DFT results

We ran hybrid DFT (HSE06) on V_O defect in the interface region of a-Y2O3 on a-SiO2 (site in the amorphous SiO2 film, 3.0 Å off interface 1, CN = 2 (Si)) (remark: one site in one model; a nearby site is lower; a lower state of another sort isn't counted; includes a wider rearrangement of the stack; not converged with the cell's size; this method missed its lab check) and found that its (+2/0) charge transition level above the VBM of amorphous Y2O3 is 1.88 eV, its (+2/0) charge transition level below the CBM of amorphous Y2O3 is 3.27 eV, its (+2/0) charge transition level above the VBM of amorphous SiO2 is 3.30 eV and its (+2/0) charge transition level below the CBM of amorphous SiO2 is 4.17 eV.